Computed values

Calculations on the reaction Ru(tmm)(CO)3 → Ru(tmm)(CO)2* + CO (Ru(tmm)(CO)3 = tricarbonyl(trimethylenemethane)ruthenium) at a full inhibitor layer of butanethiol (bound by BuSH + F* → C4H9S* + HF; 4.2 per nm²), less one molecule per cell, on amorphous HfO2 with a surface F density of 6.7 nm⁻² (1.19 nm² cell, gas at 10 Pa) with transition-state theory on optB88-vdW//r²SCAN+rVV10 (remark: not checked against measurements; one patch of a glass that a learned potential made; the slab has a lower form; with estimated vibrations) yield a log10 of the net rate per site in s⁻¹ at 150 °C, ignoring competing reactions of -11.8, a log10 of the net rate per site in s⁻¹ at 250 °C, ignoring competing reactions of -9.7 and a log10 of the net rate per site in s⁻¹ at 350 °C, ignoring competing reactions of -8.3. With transition-state theory on r²SCAN+rVV10, we obtain for the reaction Ru(chd)(CO)3 → C9H7O3Ru* + H* (by C-H scission, on the surface's metal atoms; Ru(chd)(CO)3 = tricarbonyl(1,3-cyclohexadiene)ruthenium) at a full inhibitor layer of ethanol (bound by EtOH → C2H5O* + ½ H2; 6.7 per nm²) on bare TiN(100) surface (1.78 nm² cell, gas at 10 Pa) (remark: not checked against measurements; from a constrained structure, not a true saddle; its electronic state is in doubt; the final products' energy is unknown; with estimated vibrations) a log10 of the net rate per site in s⁻¹ at 150 °C, ignoring competing reactions of -35.7, a log10 of the net rate per site in s⁻¹ at 250 °C, ignoring competing reactions of -29.2 and a log10 of the net rate per site in s⁻¹ at 350 °C, ignoring competing reactions of -24.8. With transition-state theory on optB88-vdW//r²SCAN+rVV10, we obtain for the reaction AlH3(NMe3) → AlH3* + NMe3 (AlH3(NMe3) = trihydrido(trimethylamine)aluminium) at a full inhibitor layer of (dimethylamino)trimethylsilane (bound by SiMe3(NMe2) + H* → SiC3H9* + C2H7N; 2.8 per nm²), less one molecule per cell, on a-SiO2 (4.1 OH/nm²) (1.45 nm² cell, gas at 10 Pa) (remark: not checked against measurements; from a constrained structure, not a true saddle; one patch of a glass that a learned potential made; the products lie above the transition state; the slab has a lower form; with estimated vibrations) a log10 of the net rate per site in s⁻¹ at 150 °C, ignoring competing reactions of -0.6, a log10 of the net rate per site in s⁻¹ at 250 °C, ignoring competing reactions of 0.2 and a log10 of the net rate per site in s⁻¹ at 350 °C, ignoring competing reactions of 0.8. With transition-state theory on optB88-vdW//r²SCAN+rVV10, we obtain for the reaction [C6H6N]* + Cu(hfac)2 → hfac* + [C6H6N]Cu(hfac) (Cu(hfac)2 = bis(hexafluoroacetylacetonato)copper) at a full inhibitor layer of aniline (bound by aniline → C6H6N* + ½ H2; 5.4 per nm²), less one molecule per cell, on bare Cu(111) (1.48 nm² cell, gas at 10 Pa) (remark: not checked against measurements; a product has no bond to the surface, and might desorb; a surface atom is drawn up, over an unknown barrier; crowded by its periodic images; no saddle was found; the products lie above the transition state; with estimated vibrations) a log10 of the net rate per site in s⁻¹ at 150 °C, ignoring competing reactions of -18.8, a log10 of the net rate per site in s⁻¹ at 250 °C, ignoring competing reactions of -14.1 and a log10 of the net rate per site in s⁻¹ at 350 °C, ignoring competing reactions of -11.2. With transition-state theory on optB88-vdW//r²SCAN+rVV10, we obtain for the reaction Ru(EtCp)2 → C14H17Ru* + H* (by C-H scission; Ru(EtCp)2 = bis(ethylcyclopentadienyl)ruthenium) at a full inhibitor layer of butyl(dimethylamino)dimethylsilane (bound by SiMe2(nBu)(NMe2) → SiC8H20N* + ½ H2; 1.9 per nm²) on pristine Ru(0001) (1.57 nm² cell, gas at 10 Pa) (remark: not checked against measurements; an unconfirmed saddle; assumes that the H is carried off; the inhibitors move aside, over an unknown barrier; with estimated vibrations) a log10 of the net rate per site in s⁻¹ at 150 °C, ignoring competing reactions of -1.6, a log10 of the net rate per site in s⁻¹ at 250 °C, ignoring competing reactions of -1.6 and a log10 of the net rate per site in s⁻¹ at 350 °C, ignoring competing reactions of -1.6. With transition-state theory on r²SCAN+rVV10, we obtain for the reaction C2H5S* + H2O → EtSH + OH* at a full inhibitor layer of ethanethiol (bound by EtSH → C2H5S* + ½ H2; 6.1 per nm²) on pristine W(110) (1.48 nm² cell, gas at 10 Pa) (remark: this method missed its lab check on layers' densities and losses; the loss may only thin the layer) a log10 of the net rate per site in s⁻¹ at 150 °C, ignoring competing reactions of -11.2, a log10 of the net rate per site in s⁻¹ at 250 °C, ignoring competing reactions of -8.0, a log10 of the net rate per site in s⁻¹ at 350 °C, ignoring competing reactions of -5.9 and a log10 of the net rate per site in s⁻¹ at 450 °C, ignoring competing reactions of -4.4.